Compound, Symmetry, Theory, Result
BaCuAs2, Fmm2, r2SCAN meta-GGA, Ba 5d contribution to N(E_F) in states per eV per Ba atom 0.52; Cu 3d contribution to N(E_F) in states per eV per Cu atom 0.41; As 4s contribution to N(E_F) in states per eV per As atom 0.022; As 4p contribution to N(E_F) in states per eV per As atom 0.81
Mg2TaAl5, I4/mmm, r2SCAN meta-GGA, Ta 5d contribution to N(E_F) in states per eV per Ta atom 1.05; Al 3p contribution to N(E_F) in states per eV per Al atom 0.25